Simulation summary

## Po2Bi2S, free-standing 2D crystal, two layers, parallel, Po over Po
PBEsol+D3 results
ionization energy: 4.77 eV

## Te2Se, free-standing 2D crystal, two layers, parallel, Te over Se
HSE06+D3 results
remark: doubtful
ionization energy: 5.88 eV

## PbAt2, free-standing 2D crystal, two layers, parallel, At over Pb
HISS+SOC results
ionization energy: 5.63 eV

## nickel(IV) oxide (NiO2), free-standing 2D crystal, two layers, parallel, O over a deeper O
rVV10 results
ionization energy: 8.12 eV

## SnMgSi2O6, free-standing 2D crystal, two layers, parallel, Sn over Mg
HSE06+D3 results
remark: doubtful
ionization energy: 3.05 eV

## AlGaSeS, free-standing 2D crystal, two layers, parallel, Se over Se
rVV10 results
remark: doubtful
ionization energy: 5.17 eV

## silicon(IV) sulfide (SiS2), free-standing 2D crystal, two layers, parallel, S over S
PBEsol+D3(BJ) results
ionization energy: 6.27 eV

## LuOBr, sheet, two layers, turned 180°, Br over O
vdW-DF-C09 results
ionization energy: 7.02 eV